HfZrSSe3, neutral Vac(Se) (site 1 of 3) in a sheet, 48-atom cell; DFT (PBEsol) (remark: doubtful: the moment doesn't fit the electron count, so bands are partly filled on this k-mesh); cell spin magnetic moment 0.800 Bohr magnetons; largest on-site spin moment 0.044 Bohr magnetons
TaPtSe3Te [Cm]; rVV10; ΔEf -0.41 eV per atom
Ba2ScTaO6 [P4/mmm]; HISS; atomic volume 13.8 Å^3/atom
USbAsO6 [Cm], sheet, 1 layer; r²SCAN+D3(BJ)-ATM (remark: doubtful); valence band maximum below the vacuum level 6.56 eV
SrMg9Y2 [R-3m], neutral Mg(Y), 48-atom cell; DFT (PBEsol); average DOS within approximately ±0.4 eV of the Fermi level 0.784 states/eV per atom
SrCaZn2Sn2 (11-20) [P3m1], 7.0 Å film; HSE06 hybrid DFT; computed VBM–CBM gap 0.00 eV
CaYSeS (11-20) [R3m], 4.0 Å film; HSE06 hybrid DFT; computed VBM–CBM gap 0.00 eV
Sc5In4Ga [P4/mmm]; DFT-LDA; average DOS within approximately ±0.2 eV of the Fermi level 0.913 states/eV per atom
In3P2As [P-4m2]; r2SCAN meta-GGA; computed largest eigenvalue gap in the neighborhood of the Fermi level 0.676 eV; computed energy gap between occupied and unoccupied states 0.676 eV
Hf4NbN5 (001) [I4/m], 4.5 Å film; HSE06 hybrid DFT; computed VBM–CBM gap 0.00 eV
Si7C4Ge3 [R3]; DFT (PBEsol); elastic constant C13 51.64 GPa; elastic constant C33 316.5 GPa; elastic constant C44 90.93 GPa; νH 0.200; Vickers hardness HV from an empirical formula 15.34 GPa
BaSr3Zn2 (110) [C2/m], 8.6 Å film; r2SCAN meta-GGA; average DOS within approximately ±0.2 eV of the Fermi level 1.139 states/eV per atom
MnRu5Al4 (110) [P4/mmm], 8.4 Å film; DFT-LDA; E_vac − EF 4.83 eV
SrIrBN [P4/nmm], (100) surface, 9.4 Å film; optB88-vdW; E_vac − EF 3.40 eV
Nb6VPd [I4/mmm], (100) surface, 4.6 Å film; r²SCAN+SOC (remark: doubtful: it includes the strain energy of another functional's geometry); surface energy γ 2.22 J/m²
La6CO5 (010) [C2/m], 16.4 Å film; r²SCAN+D3(BJ)-ATM; E_vac − EF 2.65 eV
indium arsenide, Nb(In), 12.5% Nb; HISS; computed largest eigenvalue gap in the neighborhood of the Fermi level 0.836 eV; computed energy gap between occupied and unoccupied states 0.836 eV; cell spin magnetic moment 2 Bohr magnetons; largest on-site spin moment 1.433 Bohr magnetons; vs measured: undoped InAs (zinc blende, F-43m): band gap 0.36 eV
NiAu2In [P4/mmm]; HSE06 hybrid DFT; average DOS within approximately ±0.4 eV of the Fermi level 0.358 states/eV per atom
La2Ir3CuP4 [C222]; r2SCAN meta-GGA; lattice parameter a 6.004 Å; length of lattice vector b 6.005 Å; c lattice constant 9.473 Å
Ti4NbGe3 (101) [I4/mcm], 4.5 Å film; r2SCAN meta-GGA; average DOS within approximately ±0.2 eV of the Fermi level 1.015 states/eV per atom
Li2TlCl3 [Immm], (010) surface, 10.2 Å film; r2SCAN meta-GGA; valence band maximum below the vacuum level 6.91 eV
PtCu3 [Pm-3m], Bi(Cu), 1 in 24; r2SCAN meta-GGA; substitution energy E_sub 0.88 eV
Cu6MnWSe8 [P-4m2], neutral Vac(Se) (next to 3 Cu and 1 Mn), 32-atom cell, from the pure elements; MACE-MPA-0 (machine-learned potential); defect formation energy 1.67 eV
Ba2SeTe [P4/mmm], neutral Vac(Te), 32-atom cell; r2SCAN meta-GGA (remark: doubtful); computed largest eigenvalue gap in the neighborhood of the Fermi level 1.839 eV
MgZn2P2 [P-3m1]; HSE06 hybrid DFT; atomic volume 17.5 Å^3/atom
Cs2PuCl6 [P-3m1]; HISS; computed largest eigenvalue gap in the neighborhood of the Fermi level 3.946 eV; computed energy gap between occupied and unoccupied states 3.946 eV; largest on-site spin moment 3.934 Bohr magnetons
KSrNb2O6F [Immm], neutral Vac(O) (site 2 of 4), 44-atom cell; r2SCAN meta-GGA; mean radial shift ⟨Δr⟩ of the defect's first neighbours (negative if inward) 0.116 Å; max. displacement of host atoms 0.162 Å
LuHCl [R-3m], 2D sheet, 1 layer; LDA (VWN); average DOS within approximately ±0.2 eV of the Fermi level 0.146 states/eV per atom
TaNbW6 [Cmmm], neutral Vac(W) (site 1 of 3), 32-atom cell, from the pure elements; HSE06 hybrid DFT (remark: doubtful: it includes the strain energy of another functional's geometry); defect formation energy 4.19 eV
FeCo7 [Fm-3m], neutral Fe vacancy, 32-atom cell; DFT (PBEsol); average DOS within approximately ±0.4 eV of the Fermi level 1.156 states/eV per atom; spin polarization near the Fermi level -55.26 %; cell spin magnetic moment 53.48 Bohr magnetons; largest on-site spin moment 2.574 Bohr magnetons
Zr6AuGa [Pm-3]; r2SCAN meta-GGA; average DOS within approximately ±0.4 eV of the Fermi level 0.859 states/eV per atom
NaScGe2O6 [C2/c], (001) surface, 5.3 Å film; HSE06 hybrid DFT; valence band maximum below the vacuum level 7.08 eV